We ran r2SCAN+D3(BJ) on HfTaSe3Te (P3m1) and found that its lattice parameter a is 3.670 angstrom and its unit-cell parameter c is 12.77 angstrom. We ran r2SCAN on an aluminum dopant on a gallium site (Al_Ga) in Ni2GaGeO6 (R3) (sublattice concentration 1/4) and found that its lattice parameter a is 4.923 angstrom, its unit-cell parameter c is 13.30 angstrom, its ⟨d_NN⟩ (dopant site, 6-fold coordination) is 1.945 angstrom and its atomic volume change ΔΩ/Ω_0 is -0.771 %. We ran r2SCAN on a gallium dopant on a platinum site (Ga_Pt) in L1₂-ordered Pt3Ag (3.7% Ga-doped) and found that its lattice parameter a is 3.966 angstrom, its ⟨d_NN⟩ (dopant site, 12-fold coordination) is 2.782 angstrom and its atomic volume change ΔΩ/Ω_0 is -0.169 %. We ran r2SCAN on Tl substituting for Hg in Cu2HgSiSe4 (Pmn21) (1 in 4) and found that its lattice parameter a is 8.163 angstrom, its unit cell dimension b is 6.787 angstrom, its unit-cell parameter c is 6.603 angstrom, its ⟨d_NN⟩ (dopant site, 4-fold coordination) is 2.900 angstrom and its atomic volume change ΔΩ/Ω_0 is 1.488 %. We ran r2SCAN on a lead dopant on a germanium site (Pb_Ge) (next to 4 Co) in Sr2RuCo3Ge4 (C222) (sublattice concentration 1/12) and found that its lattice parameter a is 5.804 angstrom, its unit cell dimension b is 5.808 angstrom, its unit-cell parameter c is 10.88 angstrom, its ⟨d_NN⟩ (dopant site, 4-fold coordination) is 2.558 angstrom and its atomic volume change ΔΩ/Ω_0 is 2.364 %. We ran HSE06 on a molybdenum dopant on a magnesium site (Mo_Mg) in ringwoodite (Mg2SiO4) (sublattice concentration 1/16) and found that its lattice parameter a is 8.095 angstrom, its ⟨d_NN⟩ (dopant site, 6-fold coordination) is 2.148 angstrom and its atomic volume change ΔΩ/Ω_0 is 1.323 %. When Hf5Ni (P2/m) is calculated with r2SCAN, the lattice parameter a is 4.908 angstrom, the unit cell dimension b is 3.211 angstrom, the unit-cell parameter c is 8.032 angstrom, the D_calc is 13.10 g/cm^3, the average nearest-neighbor distance is 2.809 angstrom and the avg. distance from Ni to its 8 NNs is 2.773 angstrom. We ran r2SCAN on As substituting for Cd in Cu2CdSnTe4 (I-42m) (1 in 4) and found that its lattice parameter a is 6.278 angstrom, its unit-cell parameter c is 12.35 angstrom, its ⟨d_NN⟩ (dopant site, 4-fold coordination) is 2.832 angstrom and its atomic volume change ΔΩ/Ω_0 is 0.542 %. When ordered SrPd2Ga1.5Al0.5 (P-4m2) is calculated with r2SCAN, the lattice parameter a is 4.421 angstrom and the unit-cell parameter c is 10.21 angstrom. We ran PBEsol on Sc substituting for Gd in hexagonal Gd2O3 (P-3m1) (1 in 12) and found that its lattice parameter a is 3.679 angstrom, its unit-cell parameter c is 5.831 angstrom, its ⟨d_NN⟩ (dopant site, 7-fold coordination) is 2.353 angstrom and its atomic volume change ΔΩ/Ω_0 is -1.297 %. When Ba8AgAs5 (I-4) is calculated with r2SCAN, the lattice parameter a is 10.07 angstrom and the unit-cell parameter c is 9.981 angstrom. We ran r2SCAN on a cadmium dopant on a niobium site (Cd_Nb) in monoclinic AlNbO4 (25% Cd-doped) and found that its lattice parameter a is 12.23 angstrom, its unit cell dimension b is 3.750 angstrom, its unit-cell parameter c is 6.671 angstrom, its ⟨d_NN⟩ (dopant site, 6-fold coordination) is 2.279 angstrom and its atomic volume change ΔΩ/Ω_0 is 3.620 %. We ran r2SCAN on Ni5Sb2 (P-1) and found that its lattice parameter a is 5.402 angstrom, its unit cell dimension b is 6.076 angstrom and its unit-cell parameter c is 6.961 angstrom. When Pd2Au3Cu (C2/m) is calculated with r2SCAN, the lattice parameter a is 4.090 angstrom, the unit cell dimension b is 12.30 angstrom and the unit-cell parameter c is 7.470 angstrom. When a niobium dopant on a hafnium site (Nb_Hf) in HfSnO4 (I-4m2) (sublattice concentration 1/5) is calculated with r2SCAN, the lattice parameter a is 3.960 angstrom, the unit-cell parameter c is 10.63 angstrom, the ⟨d_NN⟩ (dopant site, 6-fold coordination) is 2.016 angstrom and the atomic volume change ΔΩ/Ω_0 is 0.484 %. We ran r2SCAN on Pd6CoAl2 (Fmmm) (remark: doubtful: the run may have ended in a false, metastable or unconverged electronic or spin state) and found that its lattice parameter a is 4.053 angstrom, its unit cell dimension b is 10.35 angstrom and its unit-cell parameter c is 12.20 angstrom.